(2×1)-reconstructed Si0.5Ge0.5(100) with each dimer atom capped by one H, reaction Si-H* + PH2(tBu) → Si-PH(tBu)* + H2 (PH2(tBu) = (tert-butyl)phosphine), A = 1.22 nm² per cell
functional: r2SCAN+rVV10
remark: one random arrangement of the alloy
H-H distance at the transition state (a bond that the reaction forms): 1.28 Å
P-Si distance at the transition state (a bond that the reaction forms): 2.30 Å
Si-H distance at the transition state (a bond that the reaction breaks): 1.86 Å
P-H distance at the transition state (a bond that the reaction breaks): 1.52 Å
lower bound on the transition state's imaginary frequency: 1236 cm-1

amorphous Al2O3 with 7.2 OH per 100 Å² of surface, reaction O-H* + AsH3 → O-AsH2* + H2 (with that O pulled off the surface in the product's settled form, so that the unit has no bond to the surface), A = 1.11 nm² per cell
functional: r2SCAN+rVV10
remark: one patch of a glass that a learned potential made; the slab has a lower form
H-H distance at the transition state (a bond that the reaction forms): 1.12 Å
As-O distance at the transition state (a bond that the reaction forms): 1.96 Å
O-H distance at the transition state (a bond that the reaction breaks): 1.13 Å
As-H distance at the transition state (a bond that the reaction breaks): 1.96 Å
lower bound on the transition state's imaginary frequency: 610 cm-1

H-terminated Ge(100)-(2×1), one H per surface dimer atom, reaction Ge-H* + aniline → Ge-NHPh* + H2, A = 1.28 nm² per cell
functional: r2SCAN+rVV10
H-H distance at the transition state (a bond that the reaction forms): 1.11 Å
N-Ge distance at the transition state (a bond that the reaction forms): 2.09 Å
Ge-H distance at the transition state (a bond that the reaction breaks): 2.05 Å
N-H distance at the transition state (a bond that the reaction breaks): 1.23 Å
lower bound on the transition state's imaginary frequency: 1417 cm-1